DFT results

DFT (r2SCAN) run on α-quartz germanium oxide [P3_121, No. 152], Al at the Ge position adjacent to interstitial H, charge 0, C1 symmetry, local vibrational mode: the 5th highest of 6, in a phonon gap (remark: may lie within the host's longitudinal optical band) finished: tilt of the defect Al atom's oscillation direction away from the c-axis = 57 deg
r2SCAN+rVV10 run on non-crystalline CaMgSi2O6, reaction Ca-O + HF → Ca-F + H-O of one molecule with one Ca-O bond, typical Ca–O bond of 2.43 Å, with 7 O around the attacked Ca and 1 Si plus 3 Ca on the leaving O, at angles of 105°, 110° and 117° to the bond, after reaction (remark: a learned potential made the glass; other bonds change too) finished: distance between the attacked Ca and the leaving O = 3.14 Å, Ca(attacked)–F(molecule) distance = 2.27 Å, F(molecule)–H(transferred) distance = 1.33 Å, distance between the leaving-group oxygen and the transferring hydrogen = 1.03 Å
PBE0-D3(BJ)/SMD//B3LYP-D4 run on Si-N bond breaking by H2PO4⁻ (aqueous, SiO_xN_y cluster model Si(OSiH3)(NH2)2-NHSiH3), 3 extra explicit H2O, [etchant] = 1 M, associative pathway (remark: this method missed its lab check; the change with temperature is unreliable; ωB97M-V's Si-N barriers are far below those from measured etch rates) finished: log10 of the Eyring rate constant per bond (s⁻¹) at 80 °C and 1 M etchant = 7.0, log10 of the Eyring rate constant per bond (s⁻¹) at 160 °C and 1 M etchant = 6.2
PBEsol on HSE06 geometries run on HfO2 [Pca21], Ti on Hf's site next to interstitial H, charge -3, spin 1, about C1 symmetry, nucleus: Ti with 7 O at 2.18 to 2.41 Å, part of the defect and with the most spin (remark: not checked against measurements; the electron may be partly the host's own; the sign means little, as η is near 1) finished: quadrupole coupling constant eQV_zz/h for titanium-47 = -25.0 MHz
LAK on r2SCAN geometries run on amorphous In-Zn oxide (In:Zn = 1:3), O atom (bonded to 1 In and 3 Zn at 1.94 to 2.15 Å), defect-free, quenched sample 7 (remark: such values missed their lab check; a learned potential made the glass) finished: NQCC C_Q for ¹⁷O = -1.52 MHz
r2SCAN ΔSCF run on 4H-carborundum [P6_3mc, No. 186], interstitial Fe, 4H polytype, charge -2, atom: Si with 4 C at 1.88 to 1.95 Å and 1 Fe at 2.21 Å, 2.2 Å from the defect (remark: such values missed their lab check; the frozen core may make Si's shifts 10 to 20% too large) finished: Si 2p XPS chemical shift vs. the equivalent site in the defect-free crystal = -1.15 eV, Si 2p BE shift referenced to the mean over Si sites in the pristine host = -1.13 eV, initial-state term of ΔE_B(Si 2p) (defective minus perfect crystal, same site) = -0.95 eV, final-state relaxation contribution to the Si 2p BE shift from the perfect-lattice value at the same site = -0.20 eV
PBEsol on HSE06 geometries run on Si3N4/Si(001), interstitial H (charge 0; spin moment 1 μB; 0.3 Å into the Si from the interface; nearest its centre are H at 0.0 Å, N at 1.0 Å and Si at 2.3 Å) in a stack (remark: atoms' shifts narrowly missed their lab check; one small model of the interface; the H stays a proton, with its electrons on the stack's own atoms) finished: defect-induced initial-state N 1s CLS of a single atom at 3.3 Å from the centre of the defect = -0.15 eV, defect-induced initial-state Si 2p CLS of a single atom at 3.4 Å from the centre of the defect = 0.00 eV, defect-induced initial-state Si 2p CLS of a single atom at 3.5 Å from the centre of the defect = 0.03 eV
DFT (r2SCAN) run on S diffusion along the (11-21)[1-100] symmetric tilt grain boundary in hcp Ru (remark: this method missed its lab check) finished: S_Ru–V_Ru pair migration barrier along [1-100] = 1.68 eV, S_Ru–V_Ru pair migration barrier along [11-2-6] = 1.83 eV, E_m of the S interstitial/interstitialcy along [1-100] = 0.86 eV, E_m of the S interstitial/interstitialcy along [11-2-6] = 1.07 eV
PBEsol at r2SCAN's lattice run on cubic BAs [F-43m], C on As's site next to a vacancy of B, charge -1, C3v symmetry (remark: the ground state's spin is unsure; another spin is lower in r2SCAN) finished: average C–B bond length (3 bonds of the defect C, 64-site supercell, single k-point) = 1.622 Å
harmonic transition-state theory on r2SCAN+rVV10//rev-vdW-DF2 run on NH3* + O* -> NH2* + OH* on Ir (100) (remark: the same calculation in rev-vdW-DF2 missed its lab check on barriers; a lower minimum lies just before the saddle) finished: lg(k_f/s⁻¹) at 200 °C, site-normalised, unit coverages = 7.1, lg(k_f/s⁻¹) at 300 °C, site-normalised, unit coverages = 8.0, lg(k_f/s⁻¹) at 400 °C, site-normalised, unit coverages = 8.6
PBEsol on r2SCAN geometries run on hexagonal osmium [P6_3/mmc, No. 194], Ni impurity (remark: the same calculation in r2SCAN missed its lab check on differences between solutes) finished: Q_vac (equilibrium, from the most stable site) = 6.12 eV
TASK run on interstitial-type O defect near the boundary of non-crystalline Al2O3 on non-crystalline SiO2, within amorphous Al2O3, 0.9 Å off interface 2, attached to 4 Al in charge state q = +2, to 4 Al in charge state q = -2 (remark: one site in one model; one charge is only metastable; the glass itself may hold the carrier; the defect moves or rebonds away from this site; an unsure charge correction; the same calculation in HSE06 missed its lab check) finished: thermodynamic charge-state transition energy (+2/0) measured from the valence band top of amorphous Al2O3 = -0.80 eV
r2SCAN+rVV10 run on bare (100)-oriented silicon surface with asymmetric dimers in a primitive (2×2) pattern, N atom (bonded to 2 C and Hf; one of 2 alike) of intact adsorbed Hf(NEtMe)4, adsorbed at a surface density of 0.42 × 10¹⁴ per cm² finished: nitrogen–carbon bond length = 1.46 Å, nitrogen–hafnium bond length = 2.04 Å, height along the surface normal, measured from the adsorbate-free slab's topmost heavy atom = 3.5 Å
PBEsol on r2SCAN geometries run on monoclinic HfO2(010) between TiN(001) electrodes with 7.5 more O per nm², interstitial N (in the electrode's outer plane; nearest its centre are N at 0.0 Å, N at 1.4 Å and Ti at 2.0 Å) in a stack (remark: atoms' shifts narrowly missed their lab check; one small model of the interface; includes a wider rearrangement of the stack) finished: initial-state O 1s core-electron binding energy shift (ΔCEBE) induced by the defect on one atom lying 2.8 Å from its centre, the lower in value of 2 classes at that radius = 0.11 eV, change in O 1s binding energy on introducing the defect (initial-state model, single atom, higher in value of 2 kinds of site 2.8 Å from the defect centre) = 0.37 eV, defect-induced initial-state O 1s CLS of a single atom at 2.9 Å from the centre of the defect = 0.06 eV, initial-state N 1s core-electron binding energy shift (ΔCEBE) induced by the defect on one atom lying 2.9 Å from its centre, the lower in value of 2 classes at that radius = -0.19 eV, change in N 1s binding energy on introducing the defect (initial-state model, single atom, higher in value of 2 kinds of site 2.9 Å from the defect centre) = -0.13 eV, initial-state N 1s core-electron binding energy shift (ΔCEBE) induced by the defect on one atom lying 3.1 Å from its centre, the lower in value of 2 classes at that radius = -0.21 eV
r2SCAN+rVV10 run on one Cs atom on free-standing monolayer 1H-MoS2 with Nb in place of one Mo, where it lands (remark: this method missed its lab check) finished: absolute out-of-plane displacement from the sheet mid-plane = 4.38 Å
DFT (r2SCAN) run on In-Ga-O in the amorphous phase (In:Ga at. ratio 1:5), O atom (bonded to 3 Ga; 3.97 Å from the defect) at interstitial H (charge -1; as a hydroxyl; nearest metals Ga at 2.5 Å, Ga at 2.5 Å, Ga at 2.6 Å, Ga at 2.6 Å and Ga at 3.0 Å) (remark: such values missed their lab check; a learned potential made the glass; metals trap two of the electrons, and in HSE06 such forms are almost never as stable as charge +1) finished: NQCC C_Q for ¹⁷O = 6.70 MHz, asymmetry parameter of the nuclear quadrupole interaction = 0.43
optB86b-vdW run on PtSSe/GaS van der Waals bilayer in AbbA CaB stacking, upper PtSSe layer with Se facing GaS, S facing vacuum and Pt in between, stacking sequence read from the bottom up, capital letters denote anions, lattice-matched by strain (remark: not checked against measurements) finished: electrostatic potential difference (vacuum above minus vacuum below) = -774.6 mV, frequency of the shearing vibration between rigid layers = 16.4 1/cm, rigid-layer breathing mode frequency = 27.9 1/cm
r2SCAN+rVV10 run on Cu5 supported on trimethylsilylated α-cristobalite SiO2(101) with OSiMe3 and OH surface densities of 2.4 and 2.4 nm⁻², respectively, most stable configuration found, no reaction with the surface (remark: this method missed its lab check; may include a change of the surface itself; an atom lies within the surface; rests on an intact structure that is metastable against reacting with the surface) finished: energy to split into supported clusters of 3 and 2 atoms = 1.48 eV
harmonic transition-state theory on optB88-vdW//rev-vdW-DF2 run on elementary step SiH3Cl(ads) → SiH3(ads) + Cl(ads) on CsCl-structured RuSi(110) terminated by both Ru and Si, at CO precoverage of 6.2 nm⁻², 0.97 nm² surface supercell (remark: the same calculation in rev-vdW-DF2 missed its lab check on clean surfaces' barriers; the surface itself rearranges) finished: lg(k_rev/s⁻¹) at 300 °C, site-normalised, unit coverages = 4.2
ωB97M-V//ωB97X-D3(BJ) run on gas-phase HI activation by Ru(CH2CHCH2)2 through oxidative addition to yield RuH(CH2CHCH2)2I (remark: this method missed its lab check on transition metals' reaction enthalpies; a species has a lower, rearranged form) finished: H(products) − H(reactants) at 298 K = -163.4 kJ mol⁻¹, Gibbs free energy of reaction at 100 °C and 1 bar = -107.2 kJ mol⁻¹, Gibbs free energy of reaction at 200 °C and 1 bar = -91.7 kJ mol⁻¹, Gibbs free energy of reaction at 300 °C and 1 bar = -76.1 kJ mol⁻¹, Gibbs free energy of reaction at 400 °C and 1 bar = -60.5 kJ mol⁻¹
DFT (r2SCAN) run on zircon (ZrSiO4), Al at the Si position adjacent to N at the O position, charge state +3, C1 symmetry finished: d(N–O) at the defect = 1.163 Å, total spin magnetic moment = 1 μ_B
RPBE on rescaled rev-vdW-DF2 geometries run on Zr in place of one Mo atom 4.6 Å below the Mo/Si-terminated tetragonal MoSi2(110) surface (remark: the same calculation in rev-vdW-DF2 missed its lab check on pure metals) finished: Zr_Mo defect formation energy with chemical potentials from solid Zr and solid Mo = 1.03 eV
rev-vdW-DF2 run on pristine Mo(110), band of the antisymmetric deformation of CH3 bonded to Al and Mo (the higher in wavenumber of 2 such; one mode per cell) at the reacting site after the step AlHMe2 → AlMe2* + H*, 1.1 nm² supercell (remark: not checked against measurements; the product may have lower forms) finished: out-of-plane IR intensity per cell = 2.1 km/mol
PBEsol on rescaled r2SCAN geometries run on cubic copper [Fm-3m, No. 225], (111) cleavage through a layer of substitutional Al on Cu sites, aluminum sheet concentration 2.01/nm², equivalent to 1 in every 9 primitive planar cells, neutral supercell, split at an interlayer distance of 2.06 Å (remark: not checked against measurements) finished: change in work of separation per Al solute atom vs. the undoped crystal, without surface relaxation = -0.17 eV, maximum traction under rigid separation (estimated at the r2SCAN peak-traction opening) = 23.3 GPa, relative change in maximum cleavage stress with respect to the pristine crystal, estimated at the separation where the r²SCAN traction peaks = -1.7 %